1. gaseous NiF(iPr-amd), name: (N,N'-diisopropylacetamidinato)fluoronickel: G0W0@ωB97X-D3(BJ)//ωB97X-D3(BJ) (remark: not checked against measurements) BE of occupied level 49 (levels counted from the highest, degeneracies grouped) 33.4 eV